DFT results

According to PBEsol, tetragonal Ru2NiSi6 (I4/mmm) has a bulk modulus B of 176 GPa.
At the HSE06@PBE level, tetragonal Ca2BiNbO6 (I4/m) shows a calculated E_g (direct) of 3.319 eV.
At the PBE level, tetragonal Sr2TiPbO6 (P4/mmm) shows a heat of formation of -2.31 eV per atom.
At the PET-MAD-S 1.6 (machine-learned potential) level, rhombohedral SnSi4C5 (R3m) (-1.5% biaxial strain in the (10-10) plane) shows a total energy per atom referenced to zero strain of 7.812 meV/atom and a mean biaxial stress (tension positive) of -7.443 GPa.
At the PBE level, monoclinic Ga3AlAs4 (Cm) (+4.5% uniaxial strain along [001], other dimensions held) (remark: doubtful: the gap is so narrow that the bands may be inverted) shows an effective mass of electrons of 0.03 m_e.
At the PBE level, rhombohedral Zr5C2N3 (R-3m) shows a heat of formation of -1.47 eV per atom.
At the PBEsol level, HfTiGe2 (Pmma) shows a density of states within about 0.4 eV of the Fermi energy of 0.546 states/eV per atom.
At the PBE level, Cu3Au-type Ag3Au (on the lattice of Ag3In) shows a density of states within about 0.2 eV of the Fermi energy of 0.274 states/eV per atom.